Calculated properties

At the ωB97M-V/SMD//B3LYP-D4 level, the second transition state in the aqueous cleavage of the Si-O bond of Si(OH)2(O⁻)-OSiH3 (a cluster model of SiO2 in an alkali) by water (helped by H3PO4) (3 further explicit waters, etchant at 1 mol/L, associative path; at this point: H transfer) shows a Si(central)–O(leaving) Wiberg index of 0.56, an IAO net charge q(Si) of the central atom of 1.87 e and a q_IAO(leaving O) of -1.04 e.

At the LAK on r²SCAN geometries level, a Zn atom (bonded to 4 O; 3.67 Å from the defect) at interstitial H (charge -1; as H on metal; nearest metals In at 1.9 Å, In at 1.9 Å, In at 3.0 Å, In at 3.1 Å and In at 3.4 Å) in amorphous oxide of In and Zn in the atomic ratio 2:1 (remark: such values missed their lab check; a learned potential made the glass; the structure isn't a minimum in HSE06; usually not the lowest form at this charge) shows a nuclear quadrupole coupling constant C_Q of ⁶⁷Zn of 22.7 MHz.

At the rev-vdW-DF2//r²SCAN+rVV10 level, the reaction BH3(g) → BH2* + H* (dissociative adsorption; BH2 goes to the As atom and H to the Si atom) at the two atoms of one dimer (bare Si and bare As) on clean (001) surface of silicon with 2×1 periodicity (slab model with a 2.36 nm² lateral cell) (remark: not checked against measurements; other bonds change too) shows a reaction energy with the separated reactants as the zero of energy, to the product of -1.59 eV.

According to r²SCAN+rVV10, Mo(CO)6 adsorbed on a full inhibitor layer of methanesulfonic acid (bound by MeSO3H + NH2* → CH3SO3* + NH3; 3.4 per nm²) on amorphous Si3N4 with 4.3 NH2 and 4.3 NH per nm² (1.16 nm² cell) (remark: one patch of a glass that a learned potential made; the slab has a lower form) has a closest O···H contact, O of the molecule to H of the surface of 2.31 Å, an elevation of the precursor's Mo above the highest non-hydrogen atom of the undisturbed layer of 2.0 Å and a Q_Bader(adsorbate) of -0.02 e.

According to r²SCAN+rVV10//rev-vdW-DF2, the reaction Pt(acac)2(g) + 1/3 Si3H8(g) → PtSi(s) + 2 CH3C(O)CHCCH2(g) + 1/3 H2(g) + 2 H2O(g) (acac: acetylacetonate) (remark: this method missed its lab check, putting depositions too far uphill) has a reaction energy (electronic) of 0.88 eV, a reaction free energy ΔG(T = 200 °C, pi = 1 bar for each gas) of -1.72 eV, a reaction free energy ΔG(T = 300 °C, pi = 1 bar for each gas) of -2.23 eV and a reaction free energy ΔG(T = 400 °C, pi = 1 bar for each gas) of -2.73 eV.

According to PBE0-D3(BJ)//ωB97X-D3(BJ), Cl⁺ fragment ion production via e⁻ + HfClBr3 → HfBr3 + Cl⁺ + 2e⁻ in the gas phase (remark: not checked against measurements) has a thermochemical threshold at 0 K of 18.15 eV.

According to ωB97M(2) with measured sublimation enthalpies, the reaction Ru(cymene)(chd)(g) + 43/2 O2(g) → Ru(s) + 16 CO2(g) + 11 H2O(g) (chd: 1,3-cyclohexadiene, cymene: p-cymene) (remark: the same calculation in ωB97M-V missed its lab check) has a ΔH(298 K) of reaction of -91.95 eV.

At the rev-vdW-DF2 level, freestanding 1T-PtSe2 monolayer with one Ti adatom shows a stable charge state at midgap Fermi level of 0.00 e.